Relaxed structures from a DFT study of trisilylamine adsorbed on bare Ti(0001)

They can include metastable forms and reference structures, such as a clean host or a free molecule. Learned potentials proposed many of the starting structures, and made any amorphous part.

A slab (H9NSi3Ti64, net moment 13.6 μB), relaxed in r2SCAN+rVV10 with the first 32 atoms held:
77
Lattice="11.7103 0 0 -5.8552 10.1414 0 0 0 28" pbc="T T F"
Ti 0 1.69 5
Ti 2.928 1.69 5
Ti 5.855 1.69 5
Ti 8.783 1.69 5
Ti -1.464 4.226 5
Ti 1.464 4.226 5
Ti 4.391 4.226 5
Ti 7.319 4.226 5
Ti -2.928 6.761 5
Ti 0 6.761 5
Ti 2.928 6.761 5
Ti 5.855 6.761 5
Ti -4.391 9.296 5
Ti -1.464 9.296 5
Ti 1.464 9.296 5
Ti 4.391 9.296 5
Ti 1.464 0.845 7.313
Ti 4.391 0.845 7.313
Ti 7.319 0.845 7.313
Ti 10.246 0.845 7.313
Ti 0 3.381 7.313
Ti 2.928 3.381 7.313
Ti 5.855 3.381 7.313
Ti 8.783 3.381 7.313
Ti -1.464 5.916 7.313
Ti 1.464 5.916 7.313
Ti 4.391 5.916 7.313
Ti 7.319 5.916 7.313
Ti -2.928 8.451 7.313
Ti 0 8.451 7.313
Ti 2.928 8.451 7.313
Ti 5.855 8.451 7.313
Ti 3.03 1.788 9.626
Ti -0.086 1.781 9.716
Ti 7.336 4.077 9.685
Ti -1.522 4.286 9.736
Ti 2.944 6.736 9.704
Ti 5.836 6.771 9.719
Ti 1.442 9.211 9.749
Ti -1.564 9.339 9.747
Ti 4.399 9.325 9.728
Ti 5.843 1.6 9.773
Ti 8.842 1.619 9.824
Ti 1.45 4.224 9.75
Ti 4.473 4.265 9.775
Ti -0.077 6.747 9.791
Ti -2.956 6.835 9.783
Ti -4.41 9.289 9.772
Ti 1.576 1.048 11.745
Ti 7.356 0.751 11.927
Ti 2.926 3.446 11.916
Ti 7.266 5.559 11.935
Ti 1.471 5.984 11.945
Ti 4.264 0.831 12.044
Ti 5.867 3.26 11.961
Ti 8.868 3.317 12.016
Ti -0.037 3.478 11.969
Ti 4.368 5.973 11.988
Ti 2.974 8.43 11.982
Ti 5.825 8.38 12.004
Ti -0.11 8.498 11.981
Ti 10.495 0.724 12.091
Ti -1.579 5.895 12.055
Ti -2.964 8.468 12.111
H 2.815 1.854 12.955
H 7.33 3.969 12.986
H 2.891 6.765 13.015
H 4.397 9.216 13.045
H -1.442 4.212 13.075
H -1.479 9.315 13.062
N -4.487 8.099 13.597
Si -4.604 9.899 13.803
Si 6.05 6.633 13.925
Si -3.268 6.675 13.955
H -4.586 10.104 15.283
H -2.946 6.729 15.411
H 5.638 6.734 15.355

A slab (H9NSi3Ti64, net moment 7.5 μB), relaxed in r2SCAN+rVV10 with the first 32 atoms held:
77
Lattice="11.7103 0 0 -5.8552 10.1414 0 0 0 28" pbc="T T F"
Ti 0 1.69 5
Ti 2.928 1.69 5
Ti 5.855 1.69 5
Ti 8.783 1.69 5
Ti -1.464 4.226 5
Ti 1.464 4.226 5
Ti 4.391 4.226 5
Ti 7.319 4.226 5
Ti -2.928 6.761 5
Ti 0 6.761 5
Ti 2.928 6.761 5
Ti 5.855 6.761 5
Ti -4.391 9.296 5
Ti -1.464 9.296 5
Ti 1.464 9.296 5
Ti 4.391 9.296 5
Ti 1.464 0.845 7.313
Ti 4.391 0.845 7.313
Ti 7.319 0.845 7.313
Ti 10.246 0.845 7.313
Ti 0 3.381 7.313
Ti 2.928 3.381 7.313
Ti 5.855 3.381 7.313
Ti 8.783 3.381 7.313
Ti -1.464 5.916 7.313
Ti 1.464 5.916 7.313
Ti 4.391 5.916 7.313
Ti 7.319 5.916 7.313
Ti -2.928 8.451 7.313
Ti 0 8.451 7.313
Ti 2.928 8.451 7.313
Ti 5.855 8.451 7.313
Ti 2.936 1.626 9.744
Ti 5.732 1.723 9.73
Ti 7.348 4.087 9.739
Ti 1.421 4.241 9.707
Ti 4.492 4.308 9.747
Ti -2.878 6.802 9.717
Ti -0.001 6.753 9.739
Ti 5.784 6.774 9.75
Ti 1.48 9.226 9.705
Ti 0.021 1.662 9.765
Ti 8.864 1.749 9.764
Ti -1.541 4.249 9.791
Ti 2.969 6.696 9.789
Ti -4.404 9.27 9.765
Ti 4.377 9.335 9.774
Ti -1.427 9.357 9.783
Ti 7.339 0.848 11.819
Ti 2.963 3.419 11.841
Ti 7.339 5.861 11.829
Ti -0.013 3.379 11.908
Ti 0 8.444 11.935
Ti -2.912 8.47 11.937
Ti 10.212 0.84 12.021
Ti 1.477 0.853 11.972
Ti -1.465 5.937 11.966
Ti 1.468 5.911 11.95
Ti 5.859 8.422 11.963
Ti 2.933 8.454 11.953
Ti 4.371 0.844 12.123
Ti 5.864 3.37 12.096
Ti 8.807 3.426 12.192
Ti 4.358 5.918 12.183
H 2.828 4.977 12.982
H -2.958 5.218 12.987
H 2.82 10.135 12.962
Si 7.261 2.3 14.051
Si 4.226 2.619 14.062
Si 6.058 5.134 14.058
H 4.51 1.098 14.213
H 4.63 5.713 14.247
H 8.491 3.235 14.253
N 5.846 3.365 14.293
H 7.323 1.336 15.18
H 3.4 3.03 15.228
H 6.856 5.635 15.207

A slab (H9NSi3Ti64, net moment 8.9 μB), relaxed in rev-vdW-DF2 with the first 32 atoms held:
77
Lattice="11.6682 0 0 -5.8341 10.1049 0 0 0 27.8992" pbc="T T F"
Ti 0 1.684 4.982
Ti 2.917 1.684 4.982
Ti 5.834 1.684 4.982
Ti 8.751 1.684 4.982
Ti -1.459 4.211 4.982
Ti 1.459 4.211 4.982
Ti 4.375 4.211 4.982
Ti 7.293 4.211 4.982
Ti -2.917 6.737 4.982
Ti 0 6.737 4.982
Ti 2.917 6.737 4.982
Ti 5.834 6.737 4.982
Ti -4.375 9.262 4.982
Ti -1.459 9.262 4.982
Ti 1.459 9.262 4.982
Ti 4.375 9.262 4.982
Ti 1.459 0.842 7.287
Ti 4.375 0.842 7.287
Ti 7.293 0.842 7.287
Ti 10.209 0.842 7.287
Ti 0 3.369 7.287
Ti 2.918 3.369 7.287
Ti 5.834 3.369 7.287
Ti 8.751 3.369 7.287
Ti -1.459 5.895 7.287
Ti 1.459 5.895 7.287
Ti 4.375 5.895 7.287
Ti 7.293 5.895 7.287
Ti -2.917 8.421 7.287
Ti 0 8.421 7.287
Ti 2.918 8.421 7.287
Ti 5.834 8.421 7.287
Ti -0.104 1.789 9.641
Ti 3.036 1.794 9.565
Ti 7.308 4.059 9.602
Ti -1.524 4.272 9.644
Ti 2.915 6.706 9.628
Ti 5.808 6.77 9.649
Ti 1.441 9.2 9.631
Ti 4.406 9.301 9.644
Ti 5.812 1.572 9.669
Ti 8.798 1.584 9.749
Ti 1.422 4.218 9.698
Ti 4.468 4.277 9.67
Ti -0.076 6.739 9.727
Ti -2.949 6.816 9.694
Ti -4.394 9.254 9.705
Ti -1.559 9.304 9.675
Ti 1.576 1.072 11.672
Ti 7.285 0.744 11.826
Ti 5.849 3.233 11.818
Ti 2.958 3.44 11.798
Ti 8.829 3.3 11.906
Ti -0.049 3.459 11.88
Ti 7.242 5.523 11.86
Ti -1.57 5.859 11.935
Ti 1.486 5.988 11.862
Ti 4.349 5.965 11.897
Ti 5.814 8.349 11.948
Ti 2.954 8.427 11.85
Ti -0.069 8.504 11.865
Ti 10.447 0.727 11.984
Ti 4.253 0.819 11.973
Ti -2.931 8.417 12.042
H 2.835 1.876 12.884
H 7.288 3.914 12.909
H 2.895 6.777 12.925
H -1.447 4.194 12.989
H 4.359 9.188 12.959
H -1.44 9.263 12.987
N -4.448 8.056 13.525
Si -4.559 9.871 13.742
Si -3.224 6.616 13.881
Si 6.024 6.581 13.859
H -4.561 10.059 15.234
H -2.904 6.666 15.348
H 5.63 6.706 15.302

A slab (H9NSi3Ti64, net moment 1.6 μB), relaxed in vdW-DF2 with the first 32 atoms held:
77
Lattice="11.8977 0 0 -5.9488 10.3037 0 0 0 28.448" pbc="T T F"
Ti 0 1.717 5.08
Ti 2.975 1.717 5.08
Ti 5.949 1.717 5.08
Ti 8.924 1.717 5.08
Ti -1.487 4.294 5.08
Ti 1.487 4.294 5.08
Ti 4.461 4.294 5.08
Ti 7.436 4.294 5.08
Ti -2.975 6.869 5.08
Ti 0 6.869 5.08
Ti 2.975 6.869 5.08
Ti 5.949 6.869 5.08
Ti -4.461 9.445 5.08
Ti -1.487 9.445 5.08
Ti 1.487 9.445 5.08
Ti 4.461 9.445 5.08
Ti 1.487 0.859 7.43
Ti 4.461 0.859 7.43
Ti 7.436 0.859 7.43
Ti 10.41 0.859 7.43
Ti 0 3.435 7.43
Ti 2.975 3.435 7.43
Ti 5.949 3.435 7.43
Ti 8.924 3.435 7.43
Ti -1.487 6.011 7.43
Ti 1.487 6.011 7.43
Ti 4.461 6.011 7.43
Ti 7.436 6.011 7.43
Ti -2.975 8.586 7.43
Ti 0 8.586 7.43
Ti 2.975 8.586 7.43
Ti 5.949 8.586 7.43
Ti 5.915 1.614 9.842
Ti -0.088 1.81 9.848
Ti 3.065 1.815 9.77
Ti 7.449 4.157 9.787
Ti -1.547 4.354 9.833
Ti 2.975 6.843 9.816
Ti 1.472 9.379 9.808
Ti -1.571 9.474 9.846
Ti 4.479 9.479 9.827
Ti 8.966 1.638 9.91
Ti 1.457 4.309 9.872
Ti 4.546 4.362 9.872
Ti -3.018 6.945 9.896
Ti -0.083 6.869 9.926
Ti 5.932 6.906 9.855
Ti -4.474 9.466 9.931
Ti 7.426 0.765 12.027
Ti 1.582 1.101 11.994
Ti 5.972 3.292 12.038
Ti 3.004 3.509 12.033
Ti 9.002 3.365 12.128
Ti -0.045 3.55 12.1
Ti 7.375 5.633 12.119
Ti 1.519 6.097 12.09
Ti 4.441 6.09 12.146
Ti 2.993 8.59 12.081
Ti -0.057 8.678 12.084
Ti 4.352 0.844 12.179
Ti 10.587 0.761 12.185
Ti -1.615 5.983 12.186
Ti 5.918 8.541 12.191
Ti -2.971 8.588 12.274
H 2.959 1.927 13.121
H 7.433 3.964 13.129
H -1.481 4.264 13.206
H 2.942 6.912 13.152
H 4.401 9.402 13.161
H -1.448 9.46 13.185
N -4.535 8.228 13.789
Si 6.147 6.738 14.149
Si -4.617 10.034 14.089
Si -3.304 6.777 14.173
H -2.984 6.859 15.629
H 5.752 6.891 15.58
H -4.623 10.168 15.581
